* V$_2$Pt(0 0 1) [Fmmm, No. 69], film thickness 17.6 Å: HSE06 electronic density of states near the Fermi level (within about 0.2 eV) 0.851 states/eV per atom
* ZrNb2MoN4 [P3m1]: LDA electronic density of states near the Fermi level (within about 0.2 eV) 0.418 states/eV per atom
* NbWGe$_2$Si$_2$(1 0 0) [C2/m, No. 12], film thickness 12.2 Å: r²SCAN electronic density of states near the Fermi level (within about 0.2 eV) 0.494 states/eV per atom
* TaNbC$_2$(0 0 1) [I4$_1$/amd, No. 141], film thickness 6.7 Å: r²SCAN electronic density of states near the Fermi level (within about 0.2 eV) 0.341 states/eV per atom
* chromium diboride(11$\bar{2}$0) [R$\bar{3}$m, No. 166], film thickness 8.7 Å: TM electronic density of states near the Fermi level (within about 0.2 eV) 0.392 states/eV per atom, spin polarization near E$_F$ 4.39 %, maximum atom-resolved spin moment 1.310 μ_B
* IrRh$_2$In$_3$, thin (010)-oriented layer, ~13 Å thick ({110} of the parent cubic lattice), outermost In replaced by Tl: HISS+SOC electronic density of states near the Fermi level (within about 0.2 eV) 0.341 states/eV per atom
* TiW$_3$(0 1 0) [Immm, No. 71], film thickness 8.9 Å: PBEsol electronic density of states near the Fermi level (within about 0.2 eV) 0.948 states/eV per atom
* PtPd5GeSi2 [Amm2]: LDA electronic density of states near the Fermi level (within about 0.2 eV) 0.206 states/eV per atom
* FeCo$_2$Pt, thin (100)-oriented layer, around 7 Å in thickness: r²SCAN electronic density of states near the Fermi level (within about 0.2 eV) 0.677 states/eV per atom, spin polarization near E$_F$ -65.48 %, maximum atom-resolved spin moment 3.217 μ_B
* AgAl$_3$(1 0 1) [P4/nmm, No. 129], film thickness 11.3 Å: PBEsol (remark: doubtful) electronic density of states near the Fermi level (within about 0.2 eV) 0.372 states/eV per atom
* LaCoIrGe2 [I-4m2], (100) surface, 8.2 Å film: HSE06 electronic density of states near the Fermi level (within about 0.2 eV) 0.290 states/eV per atom
* TaW [Fd-3m], (110) surface, 6.8 Å film: r2SCAN+SOC electronic density of states near the Fermi level (within about 0.2 eV) 0.866 states/eV per atom
* Zr$_2$FeSi$_2$(0 1 0) [C2/m, No. 12], film thickness 3.9 Å: r²SCAN electronic density of states near the Fermi level (within about 0.2 eV) 0.933 states/eV per atom
* hafnium lead carbide MAX phase(11$\bar{2}$0), film thickness 5.0 Å: rev-vdW-DF2 electronic density of states near the Fermi level (within about 0.2 eV) 0.675 states/eV per atom
* Zr$_3$TiTe$_8$ [R$\bar{3}$m, No. 166], 2D sheet, 1 monolayer: HSE12s (remark: doubtful) electronic density of states near the Fermi level (within about 0.2 eV) 0.145 states/eV per atom
* SrRuSi3 [I4mm], (100) surface, 8.4 Å film: MGGAC electronic density of states near the Fermi level (within about 0.2 eV) 0.479 states/eV per atom
* Rh$_2$AgSn$_2$, thin (100)-oriented layer, approximately 11 Å thick, indexed in the ordered unit cell, with Ir on the outermost Rh sites: LDA electronic density of states near the Fermi level (within about 0.2 eV) 0.561 states/eV per atom
* Sc$_4$Ru$_3$Ga(10$\bar{1}$0) [R$\bar{3}$m, No. 166], film thickness 6.5 Å: HSE06 electronic density of states near the Fermi level (within about 0.2 eV) 0.458 states/eV per atom
* Au$_4$Cu [I4/mmm, No. 139]: PBEsol electronic density of states near the Fermi level (within about 0.2 eV) 0.273 states/eV per atom, Hill-averaged shear modulus G$_H$ 28.18 GPa, Hill Young's modulus E$_H$ 80.21 GPa, Hill-averaged Poisson ratio 0.423, longitudinal wave velocity of the polycrystalline aggregate 3.447 km/s, aggregate shear-wave velocity V$_S$ 1.258 km/s
* AgAl(0 0 1) [Fd$\bar{3}$m, No. 227], film thickness 10.0 Å: MS-PBEl (remark: doubtful) electronic density of states near the Fermi level (within about 0.2 eV) 0.384 states/eV per atom
* Sc$_5$SbTe$_4$(0 0 1) [I4/m, No. 87], film thickness 8.7 Å: HSE06 electronic density of states near the Fermi level (within about 0.2 eV) 0.505 states/eV per atom
* WRu2 [I41/amd], (001) surface, 11.7 Å film: r2SCAN+rVV10 electronic density of states near the Fermi level (within about 0.2 eV) 0.821 states/eV per atom
* HgTl(1 1 0) [Pm$\bar{3}$m, No. 221], film thickness 10.6 Å: LDA (VWN) (remark: doubtful) electronic density of states near the Fermi level (within about 0.2 eV) 0.508 states/eV per atom
* Y3Cu2Zn4 [C2/m], (001) surface, 15.1 Å film: r2SCAN+SOC electronic density of states near the Fermi level (within about 0.2 eV) 0.792 states/eV per atom